{"formula": "(100) Sr2TiSnO6 surface", "sg": "#87", "case": "8.5 Å thick film", "xc": "PBE0", "ionization potential [eV]": 7.53}
{"formula": "(010) Ga3AsSb2 surface", "sg": "#44", "case": "12.9 Å thick film", "xc": "DFT (LDA)", "ionization potential [eV]": 4.76}
{"formula": "GeBiSbTe4", "sg": "R3m", "case": "sheet, 1 layer", "xc": "DFT-HSE06", "remark": "doubtful", "ionization potential [eV]": 4.82}
{"formula": "GeSi5", "sg": "Imm2", "case": "(100) surface, 7.8 Å film, hydrogen-capped", "xc": "DFT-PBE", "ionization potential [eV]": 4.58}
{"formula": "(010) ScCu3In2O6 surface", "sg": "#12", "case": "4.9 Å thick film", "xc": "PBE+U", "ionization potential [eV]": 4.59}
{"formula": "WSSe", "sg": "#164", "case": "freestanding sheet, 4-layer slab", "xc": "DFT (LDA)", "ionization potential [eV]": 4.67}
{"formula": "(100) Mg5ZnO6 surface", "sg": "#12", "case": "12.7 Å thick film", "xc": "DFT-PBEsol", "ionization potential [eV]": 5.06}
{"formula": "In2GaAlN4", "sg": "P3m1", "case": "(11-20) surface, 6.7 Å film", "xc": "HSE06@PBE", "ionization potential [eV]": 6.20}
{"formula": "(001) rock-salt CsI surface", "case": "3.8 Å thick film", "xc": "DFT-PBE", "ionization potential [eV]": 5.31, "measured": "CsI (Pm-3m): ionisation energy = 6.4 eV (photoemission threshold)"}
{"formula": "(001) Na4SnS4 surface", "sg": "#114", "case": "7.0 Å thick film", "xc": "DFT-PBE", "ionization potential [eV]": 5.89}
{"formula": "BiSbTe3", "sg": "#10", "case": "freestanding sheet, layer count 1", "xc": "DFT-HSE06", "ionization potential [eV]": 5.35}
{"formula": "(10-10) w-BN surface", "case": "8.8 Å thick film", "xc": "HSEsol", "ionization potential [eV]": 7.20}
{"formula": "NiClBr", "sg": "#160", "case": "freestanding sheet, 2-layer slab", "xc": "PBE+D3(BJ)", "remark": "doubtful", "ionization potential [eV]": 5.44}
{"formula": "(100) In2GaAs3 surface", "sg": "#119", "case": "6.3 Å thick film", "xc": "DFT-PBEsol", "ionization potential [eV]": 4.87}
{"formula": "4H-SnS2", "sg": "#186", "case": "freestanding sheet, 3-layer slab", "xc": "DFT (LDA)", "ionization potential [eV]": 6.81, "measured": "SnS2 (P-3m1): ionisation energy = 6.54 eV"}
{"formula": "(11-20) ordered PbS0.8Se0.2 surface", "sg": "#166", "case": "8.6 Å thick film", "xc": "DFT-r2SCAN", "ionization potential [eV]": 4.86}
{"formula": "ZnTe", "sg": "P6422", "case": "(11-20) surface, 7.8 Å film", "xc": "DFT-HSE06", "ionization potential [eV]": 4.76, "measured": "ZnTe (F-43m): ionisation energy = 5.79 eV"}
{"formula": "(001) clinopyroxene MgGeO3 surface", "case": "5.1 Å thick film", "xc": "vdW-DF2", "ionization potential [eV]": 6.83}
{"formula": "ZrO2", "case": "(010)-oriented film, thickness ≈ 8 Å", "xc": "HSE06@PBE", "ionization potential [eV]": 4.91}
{"formula": "(11-20) GaAlNP surface", "sg": "#160", "case": "3.5 Å thick film", "xc": "DFT-PBE", "ionization potential [eV]": 5.84}
{"formula": "(11-20) Ga2AlAs3 surface", "sg": "#156", "case": "4.1 Å thick film", "xc": "PBE+D4", "ionization potential [eV]": 5.23}
{"formula": "SbAsO4", "sg": "#11", "case": "freestanding sheet, 2-layer slab", "xc": "HSE06@PBE", "ionization potential [eV]": 7.28}
{"formula": "(001) ThGeO4 surface", "sg": "#88", "case": "5.7 Å thick film", "xc": "DFT (LDA)", "ionization potential [eV]": 6.92}
{"formula": "(11-20) rhombohedral GeTe surface", "case": "6.3 Å thick film", "xc": "PBE0@PBE", "ionization potential [eV]": 5.60}
{"formula": "Li2GeO3", "sg": "Cmc21", "case": "(100) surface, 4.8 Å film", "xc": "DFT-r2SCAN", "ionization potential [eV]": 6.32}
{"formula": "(111) antifluorite Mg2Ge surface", "case": "3.7 Å thick film", "xc": "rSCAN", "ionization potential [eV]": 3.69}
{"formula": "In2SbBi", "case": "(11-20)-oriented film, t_film ≈ 7 Å, surface ∥ parent {110}_cubic", "xc": "DFT (LDA)", "ionization potential [eV]": 4.63}
{"formula": "In2GaP3", "sg": "I-4m2", "case": "(100) surface, 6.1 Å film", "xc": "RPBE", "ionization potential [eV]": 5.09}
{"formula": "SnGeSi", "sg": "Cm", "case": "(010) surface, 6.2 Å film, hydrogen-capped", "xc": "DFT-PBEsol", "ionization potential [eV]": 4.71}
{"formula": "(11-20) KLuS2 surface", "sg": "#166", "case": "6.0 Å thick film", "xc": "DFT-PBE", "ionization potential [eV]": 4.29}
{"formula": "(11-20) ordered In0.25Ga0.25Al0.5P surface", "sg": "#156", "case": "7.8 Å thick film", "xc": "HSE06@PBE", "ionization potential [eV]": 6.05}
{"formula": "ordered Sb2S0.5Se1.5Te", "sg": "#8", "case": "freestanding sheet, layer count 1", "xc": "rev-vdW-DF2", "remark": "doubtful", "ionization potential [eV]": 5.84}